Q: What does r²SCAN give for NiSc5 (C2/m)?
A: The formation energy per atom is -0.11 eV/atom.

Q: What does r²SCAN give for Ba3SrSb2O9 (P-1)?
A: The electron effective mass in a direction tilted 12 degrees from the c axis is 0.40 m0, the effective mass of electrons (8° from the normal to the a–c plane) is 0.48 m0 and the electron effective mass along a direction 16° from [100] is 0.49 m0.

Task: estimate the r²SCAN result for Rh4MgSr2As3 (P-4m2).
Answer: principal component of the electric field gradient at the strontium site 2.33 ×10²¹ V/m², (Vxx − Vyy)/Vzz at the Sr site 0.21, Sr quadrupolar coupling magnitude 17.2 MHz, highest NQR transition frequency for Sr 2.86 MHz, principal component of the electric field gradient at the magnesium site 0.14 ×10²¹ V/m² and (Vxx − Vyy)/Vzz at the Mg site 0.00

Q: What does r²SCAN give for Al4Ga3PdSr2 (P-4m2)?
A: The Pd quadrupolar coupling magnitude is 47.1 MHz and the highest NQR transition frequency for Pd is 14.1 MHz.